Simulation summary

(100)-oriented SrI$_{2}$ surface (Pnma, #62), 6.3 Å thick film | PBE+D4 | CBM depth below vacuum: 2.42 eV
MgO (Fm-3m), (001) surface, 8.4 Å film | DFT-PBE | CBM depth below vacuum: 1.57 eV [lab value: MgO (Fm-3m): electron affinity 1 eV]